First-principles data

orthorhombic HfO<sub>2</sub> (hafnium oxide) [#29], Zr at the Hf position neighboring Ti at the Hf position, charge -2, spin 1, about C1 symmetry, nucleus: Hf with 7 O at 2.06 to 2.23 Å, 3.38 Å from the atom with the most spin | PBEsol on HSE06 geometries (remark: hardly checked against measurements for such a metal; the electron may be partly the host's own; the isotropic part lacks core polarization) | ¹⁷⁷Hf isotropic hyperfine parameter a<sub>iso</sub> 4.44 MHz | ¹⁷⁷Hf dipolar HFC A<sub>dip</sub> (A∥ = A<sub>iso</sub> + 2A_dip) -0.28 MHz